DFT results

ScTe (P63/mmc), wavelength: 800, thickness: 10 by DFT-r2SCAN → least plasma energy over polarisations 1.72 eV, width of the clear window above the lowest plasmon 0.00 eV, reflectance at 800 nm 63 %, plasmonic quality −ε1/ε2 at 800 nm 0.89, lightness L* 54, redness a* 20
Cd2Hg (I4/mmm, no. 139), wavelength: 886, thickness: 10 by DFT-r2SCAN → least plasma energy over polarisations 7.95 eV, ratio of the second-greatest to the greatest of the three principal plasma energies 1, reflectance at 886 nm 77 %, plasmonic quality −ε1/ε2 at 886 nm 0.62, lightness L* 91, redness a* 0.00
ZrTc2 (Fd-3m), wavelength: 633, thickness: 10 by DFT-PBEsol → least plasma energy over polarisations 5.14 eV, reflectance at 633 nm 69 %, plasmonic quality −ε1/ε2 at 633 nm 0.10, lightness L* 88, redness a* -3, yellowness b* 1
Nb2NaS4 (Pmm2, no. 25) by r²SCAN+rVV10 → least plasma energy over polarisations 0.62 eV, share of sunlight that a flat surface absorbs 70 %, plasmonic quality −ε1/ε2 at 633 nm 0.00, reflectance at 633 nm 27 %
Nb2BiLiS4 (R-3m, no. 166) by r²SCAN+rVV10 → least plasma energy over polarisations 0.97 eV, share of sunlight that a flat surface absorbs 56 %, plasmonic quality −ε1/ε2 at 633 nm 0.00, reflectance at 633 nm 43 %
LuRh3 (Pm-3m), wavelength: 633, thickness: 10 by DFT-PBEsol → least plasma energy over polarisations 5.82 eV, width of the clear window above the lowest plasmon 0.00 eV, reflectance at 633 nm 76 %, plasmonic quality −ε1/ε2 at 633 nm 0.93, lightness L* 90, redness a* -2
CaMgBiAs (I4/mmm) by r²SCAN+rVV10 → least plasma energy over polarisations 0.31 eV, share of sunlight that a flat surface absorbs 48 %, plasmonic quality −ε1/ε2 at 555 nm 0.00, reflectance at 555 nm 23 %, transmittance of daylight through a film 10 nm thick 63 %, contrast of the reflectance between polarisations at 555 nm 22 points
Rb5Sb4 (C2/m) by r²SCAN+rVV10 → least plasma energy over polarisations 0.32 eV, share of sunlight that a flat surface absorbs 76 %, plasmonic quality −ε1/ε2 at 555 nm 0.00, reflectance at 555 nm 26 %, transmittance of daylight through a film 10 nm thick 63 %, contrast of the reflectance between polarisations at 555 nm 30 points
Cu4Li2Na2S5 (R-3m, no. 166) by DFT-r2SCAN → least plasma energy over polarisations 0.39 eV, share of sunlight that a flat surface absorbs 59 %, ratio of the second-greatest to the greatest of the three principal plasma energies 1
Ca2ThS3 (P-3m1), wavelength: 633, thickness: 200 by DFT-PBEsol → least plasma energy over polarisations 0.88 eV, ratio of the second-greatest to the greatest of the three principal plasma energies 1, reflectance at 633 nm 22 %, plasmonic quality −ε1/ε2 at 633 nm 0.00, lightness L* 48, redness a* 6
Be7PtIr4 (P4/mmm, no. 123), wavelength: 633, thickness: 10 by r²SCAN+rVV10 → least plasma energy over polarisations 3.08 eV, reflectance at 633 nm 49 %, plasmonic quality −ε1/ε2 at 633 nm 0.08, lightness L* 72, redness a* 6, yellowness b* 4
PtPdLi2 (P-6m2, no. 187), wavelength: 633, thickness: 10 by DFT-PBE → least plasma energy over polarisations 3.30 eV, reflectance at 633 nm 60 %, plasmonic quality −ε1/ε2 at 633 nm 0.54, lightness L* 81, redness a* -1, yellowness b* 4